Computed values

AlN (space group P6_3mc) doped with 6.7×10²⁰ cm⁻³ of O replacing 1.39% of the N atoms, neutral impurities periodically arranged on sites of 3m symmetry, cell dimensions from r2SCAN for the undoped crystal by DFT-r2SCAN (remark: not checked against measurements) -> interatomic distance from O averaged over its first nearest neighbors (1NN) 1.948 Å, distance from O to its closest neighboring atom 1.948 Å, longest bond distance from O to its first coordination shell 1.949 Å, off-centre displacement of oxygen 0.03 Å, average distance from the original host atom to its nearest neighbors before substitution 1.891 Å